First-principles data

the gas-phase protolysis Cu(dmap)2 + HCl → Cu(dmap)Cl + Hdmap (Hdmap: 1-dimethylamino-2-propanol, dmap: 1-dimethylamino-2-propoxide) was studied in collision theory for hard spheres 5 Å across (remark: not checked against measurements; no saddle was found, and the real rate may be far lower), where its base-10 logarithm of an upper limit to the limiting high-pressure rate constant k∞ in cm³ molecule⁻¹ s⁻¹ at 100 °C equals -9.4, its base-10 logarithm of an upper limit to the limiting high-pressure rate constant k∞ in cm³ molecule⁻¹ s⁻¹ at 200 °C equals -9.4, its base-10 logarithm of an upper limit to the limiting high-pressure rate constant k∞ in cm³ molecule⁻¹ s⁻¹ at 300 °C equals -9.3 and its base-10 logarithm of an upper limit to the limiting high-pressure rate constant k∞ in cm³ molecule⁻¹ s⁻¹ at 400 °C equals -9.3.

Within r2SCAN, an O atom (bonded to 1 In and 3 Zn; 3.70 Å from the defect) at an O vacancy (charge 0; the missing O was bonded to 2 Ga and 1 Zn; nearest metals Ga at 2.1 Å, Ga at 2.4 Å, Zn at 2.6 Å, In at 3.6 Å and In at 3.6 Å) in amorphous InGaZnO4 of low density (4.75 g/cm³) (remark: such values missed their lab check; a learned potential made the glass) is found to have a ¹⁷O quadrupolar coupling constant C_Q of 3.68 MHz and an EFG asymmetry parameter η of 0.65.

Within ωB97M-V/C-PCM//B3LYP-D4, Ti–O bond cleavage in Ti(OH)₂F-OTi(OH)₃ (a cluster model of TiO₂) by HCl in aqueous solution (reactants plus 3 explicit H2O, preformed etchant complex conc. 1 M, incoming group attaches to the metal first) (remark: this method missed its lab check; the change with temperature is unreliable; the metal has fewer neighbors than in many solids, so may react far more easily than its film; the metal may hold too few waters; ωB97M-V's barriers on metals are below measured ones; forms with a further bridge, which can be much lower, were left out) is found to have a common logarithm of the transition-state theory (TST) rate per bond per second with 1 molar pre-associated etchant at 80 °C of 7.0.

A boron–hydrogen defect pair (B_Ge–Hᵢ) in zinc-blende Si₀.₅Ge₀.₅ (ordered alloy, q = -1, S = 1/2, approximately C_3v symmetry) was studied in DD-PBE0 on HSE06 geometries (remark: this charge is never the stable one; probably depends on the cell's size), where its total spin-up minus spin-down population of the B atoms equals 0.09 electrons, its total spin-up minus spin-down population of the Ge atoms equals 0.24 electrons, its total spin-up minus spin-down population of the H atoms equals 0.06 electrons and its total spin-up minus spin-down population of the Si atoms equals 0.61 electrons.

the elementary step CCHC(CHC)CHC* + * → CCHCCHC* + CHC* on Co(0001) was studied in harmonic transition-state theory on r²SCAN+rVV10//rev-vdW-DF2 (remark: the same calculation in rev-vdW-DF2 missed its lab check on barriers; its magnetic state may differ from rev-vdW-DF2's), where its log₁₀ of the forward rate constant kf (s⁻¹) at 200 °C equals 1.3, its log₁₀ of the forward rate constant kf (s⁻¹) at 300 °C equals 3.4, its log₁₀ of the forward rate constant kf (s⁻¹) at 400 °C equals 4.9 and its log10 of the backward rate constant in site⁻¹ s⁻¹ at 300 °C and unit coverages equals 3.9.

Within transition-state theory on CCSD(T)//PBE0-D3(BJ), the gas-phase reaction InMe2(dmp) + NH3 → InMe2(NH2) + NMe2Pr (dmp: 3-dimethylaminopropyl) (remark: not checked against measurements; the barrier from the reactants' complex may be much higher) is found to have a log10 of the reaction frequency per molecule (s⁻¹) in 100 Pa of co-reactant at 200 °C of -10.9, a log10 of the reaction frequency per molecule (s⁻¹) in 100 Pa of co-reactant at 300 °C of -8.5 and a log10 of the reaction frequency per molecule (s⁻¹) in 100 Pa of co-reactant at 400 °C of -6.9.

Within ωB97M-V/SMD//B3LYP-D4, the hydrolysis of the Ge-H bond of GeH₂(SiH₃)-H (SiGe cluster model) in water (pure water, 3 explicit water molecules added, direct reaction, no adduct formed) (remark: this method missed its lab check; ωB97M-V's barriers for Ge and SiGe are far above those from measured etch rates) is found to have a gas-phase electronic contribution to ΔG‡ at 25 °C of 191.6 kJ mol⁻¹, an implicit-solvent correction to the activation free energy at 25 °C of -40.4 kJ mol⁻¹, a vibrational zero-point term in the activation Gibbs energy at T = 25 °C of -5.4 kJ mol⁻¹, a ΔH‡_thermal (25 °C, excl. ZPE) of -3.0 kJ mol⁻¹ and an entropic contribution (−TΔS‡) to the Gibbs free energy of activation at 25 °C of 46.1 kJ mol⁻¹.

adsorbed CH₃NCH₂ on Mo(321) was studied in r²SCAN+rVV10//rev-vdW-DF2 (remark: the same calculation in rev-vdW-DF2 missed its lab check on binding energies), where its ΔG_ads (harmonic approximation, 200 °C, 10 Pa) equals -1.65 eV, its ΔG_ads (harmonic approximation, 300 °C, 10 Pa) equals -1.38 eV and its ΔG_ads (harmonic approximation, 400 °C, 10 Pa) equals -1.11 eV.

Cleavage fracture on a (111) plane decorated with Sc_Al substitutional defects in Al (Fm3̄m) (3.63 Sc atoms/nm² (1 per 4 primitive surface cells), charge-neutral supercell, cleaved between atomic layers 2.30 Å apart) was studied in r²SCAN+rVV10 on r²SCAN geometries (remark: the same calculation in r2SCAN missed its lab check), where its relaxed ΔW_sep per Sc atom (bulk-to-surface E_seg, negative if embrittling) equals 0.07 eV and its relative shift of the relaxed separation work from the pure-crystal value equals 2.0 %.

Interstitial Al in C (Fd-3m) (charge -1, no free-carrier scattering) was studied in PBEsol (partly with r²SCAN force constants) + T-matrix and Boltzmann transport (remark: the same calculation in r2SCAN missed its lab check on dopants that give free carriers; from a small supercell, whose images affect the defect strongly), where its concentration of defects at which the phonon thermal conductivity at 300 K falls by 10% equals 1.1e+18 per cm³ and its concentration of defects at which the phonon thermal conductivity at 300 K falls by 50% equals 1.4e+19 per cm³.

Within ωB97X-D3(BJ), gaseous CoCl2(OH2)⁺ (quintet, cation of: aquadichlorocobalt) is found to have a Co(center)–Cl(ligand) distance of 2.036 Å, a r(Co-O) of 1.977 Å, a Cl–Co–Cl valence angle of 129 degrees, a minimum bond angle θ(Cl–Co–O) of 115 degrees and a largest ∠Cl–Co–O of 116 degrees.

the gas-phase dissociative electron attachment e⁻ + TiBr → Ti⁻ + Br was studied in PBE0-D3(BJ)//ωB97X-D3(BJ) (remark: not checked against measurements; includes a large, rough spin-orbit shift), where its minimum energy thermochemically required for the reaction at 0 K equals 3.69 eV.

one Cr atom on free-standing monolayer 1H-MoS2 with O in place of one S of the upper face was studied in r²SCAN+rVV10 (remark: this method missed its lab check), where its binding energy at the most stable site, relative to the free atom (positive = bound) equals 1.53 eV, its adsorption energy at the most stable site relative to bulk Cr, negative if more stable than the bulk equals 2.22 eV and its energy at the most stable site relative to an adatom on the pristine sheet equals -0.16 eV.

the elementary step Co(CH₂CHCH₂)(CO)₂* + * → Co(CH₂CHCH₂)(CO)* + CO* on Si-terminated CoSi₂(111) was studied in harmonic transition-state theory on rev-vdW-DF2 (remark: this method missed its lab check on barriers; no saddle, as the path falls straight to the products), where its log₁₀ of the forward rate constant kf (s⁻¹) at 200 °C equals 10.9, its log₁₀ of the forward rate constant kf (s⁻¹) at 300 °C equals 11.3, its log₁₀ of the forward rate constant kf (s⁻¹) at 400 °C equals 11.6 and its log10 of the backward rate constant in site⁻¹ s⁻¹ at 300 °C and unit coverages equals 1.0.

the symmetric Σ33 [11̄0] (441) tilt GB of fcc-Ag was studied in r2SCAN (remark: not checked against measurements; a lower structure may exist; may depend on the cell's size), where its Griffith work of fracture to the crystal's plain, relaxed surfaces equals 1.63 J/m2.

Within r²SCAN+rVV10, Al substituting for Hf at the 180° domain wall on (010) in ferroelectric orthorhombic (Pca2_1) HfO₂ (with the tetragonal pattern reversed and the polar layers in register, which is locally Pbca, at +1% biaxial strain across the polar axis, charge -1, defect at (0, 0, 0) of the non-polar parent's cell, one defect per 53 Å² of wall) is found to have a shortest bond length of Al at its most favourable position at the domain wall of 1.90 Å, a Bader atomic charge of Al in the minimum-energy configuration at the domain wall of 2.59 e, a minimum bond length at Al in the domain where the defect is lowest in energy of 1.90 Å and a Bader charge on Al in the energetically favored domain of 2.59 e.